{"formula": "reaction SiHCl3* → SiHCl2* + Cl* on Si-terminated MnP-type RhSi(011) (axes b < a < c) precovered with 3.8 PF3 per nm²", "case": "surface cell area 1.58 nm²", "xc": "RPBE//rev-vdW-DF2", "remark": "the reactant is unbound in this method, so this means little", "activation energy from the adsorbed reactant [eV]": 2.19}
{"formula": "the reaction HCHO* → CH2* + O* on Rh(111) precovered with 1.9 (EtCp) per nm²", "case": "1.57 nm² cell", "xc": "RPBE//rev-vdW-DF2", "activation energy from the adsorbed reactant [eV]": 0.70, "reverse barrier referenced to the products adsorbed separately [eV]": 1.43}
{"formula": "the reaction NiCp(NO)* → Ni(cyclo[CCHCHCHCH])(NO)* + H* on Al/Ni-terminated NiAl(110) precovered with 3.0 (Cp) per nm²", "case": "1.64 nm² cell", "xc": "RPBE//rev-vdW-DF2", "remark": "the reactant is unbound in this method, so this means little", "activation energy from the adsorbed reactant [eV]": 2.04}
{"formula": "dissociation step *Ru(CO)5 → *Ru(CO)4 + *CO on O/Ru(0001) with 10.1 O atoms per nm² already on the surface", "case": "surface cell area 1.59 nm²", "xc": "RPBE//rev-vdW-DF2", "remark": "an adsorbed state may be short-lived", "activation energy from the adsorbed reactant [eV]": 0.09}
{"formula": "the reaction Ni(CO)4* → Ni(CO)3* + CO* on Ni/Si-terminated NiSi(111) precovered with 7.8 Ni per nm²", "case": "1.16 nm² cell", "xc": "RPBE//rev-vdW-DF2", "remark": "an adsorbed state may be short-lived; it may split as it lands; the saddle is mainly another motion than the bond's breaking", "activation energy from the adsorbed reactant [eV]": 0.07}
{"formula": "the reaction H2* → 2 H* on Si-terminated Mo3Si(110) precovered with 17.7 H per nm²", "case": "1.35 nm² cell", "xc": "RPBE//rev-vdW-DF2", "remark": "an adsorbed state may be short-lived; the layer rearranges into a higher form than its reference, and a lower one may exist; the search may have missed a lower arrangement of the layer", "activation energy from the adsorbed reactant [eV]": 0.57}
{"formula": "CH3OH* dissociation to CH2OH* + H* on N(CH3)2/Mo(110) with 4.5 N(CH3)2 species/nm²", "case": "surface cell area 1.12 nm²", "xc": "rev-vdW-DF2", "remark": "this method missed its lab check on clean surfaces' barriers; the layer rearranges into a higher form than its reference, and a lower one may exist", "activation energy from the adsorbed reactant [eV]": 0.67, "reverse barrier referenced to the products adsorbed separately [eV]": 1.10, "transition-state level on the energy profile, with the gas-phase reactant as zero [eV]": 0.37}
{"formula": "the reaction Hf(N(CH3)2)3(NH2)(Cp)* → Hf(N(CH3)2)3Cp(NH)* + H* on Hf/N-terminated HfN(100)", "xc": "rev-vdW-DF2", "remark": "this method missed its lab check; only an estimate, as no saddle converged", "activation energy from the adsorbed reactant [eV]": 1.06}
{"formula": "the reaction Cu(Me-amd)* → Cu(CH3NC(CH3)NCH2)* + H* on Al-terminated θ-CuAl2(001) precovered with 6.8 CH3 per nm²", "case": "1.46 nm² cell, Me-amd: N,N'-dimethylacetamidinate", "xc": "optB88-vdW//rev-vdW-DF2", "remark": "the same calculation in rev-vdW-DF2 missed its lab check on clean surfaces' barriers; the surface itself rearranges; the layer rearranges into a higher form than its reference, and a lower one may exist", "activation energy from the adsorbed reactant [eV]": 1.56, "transition-state level on the energy profile, with the gas-phase reactant as zero [eV]": -1.97, "coverage-induced shift of the transition-state energy from its clean-surface value, both relative to the gas phase [eV]": 1.88}
{"formula": "the reaction CH3N(CH2)CH2CH2N* → CH2N(CH2)CH2CH2N* + H* on Co/Si-terminated CoSi2(110)", "xc": "RPBE//rev-vdW-DF2", "activation energy from the adsorbed reactant [eV]": 1.27}
{"formula": "elementary step Al(C2H5)2(Cp)* -> Al(C2H5)2* + (Cp)* on the Al/Ir-terminated IrAl(110) slab", "xc": "optB88-vdW//rev-vdW-DF2", "remark": "the same calculation in rev-vdW-DF2 missed its lab check; an adsorbate's ring lies on the surface, and has nearly left its metal", "activation energy from the adsorbed reactant [eV]": 0.61}
{"formula": "reaction NiCp(NO)* → Ni(NO)* + (Cp)* on Si-terminated NiSi2(111) precovered with 5.2 CH3 per nm²", "case": "surface cell area 1.15 nm²", "xc": "r²SCAN+rVV10//rev-vdW-DF2", "remark": "the same calculation in rev-vdW-DF2 missed its lab check on clean surfaces' barriers", "activation energy from the adsorbed reactant [eV]": 1.32, "transition-state level on the energy profile, with the gas-phase reactant as zero [eV]": -0.01, "coverage-induced shift of the transition-state energy from its clean-surface value, both relative to the gas phase [eV]": 1.45}